Simulation summary

| compound | functional | remark | adsorption energy at the base of the step, with respect to an isolated atom (negative means binding) [eV] |
|---|---|---|---|
| single Pd adatom at a close-packed step of fcc Co(100) | RPBE | the same calculation in r2SCAN+rVV10 missed its lab check on metal adatoms | -3.518 |
| single Ti atom adsorbed at a close-packed step of Ir(100) | r2SCAN+rVV10 | this method missed its lab check on metal adatoms | -7.731 |
| single palladium adatom at an A-type step, with its square microfacet, on Os(0001) | RPBE | the same calculation in r2SCAN+rVV10 missed its lab check on metal adatoms | -4.127 |
| single indium adatom at an A-type step, with its square microfacet, on Hf(0001) | PBEsol | the same calculation in r2SCAN+rVV10 missed its lab check on metal adatoms | -3.743 |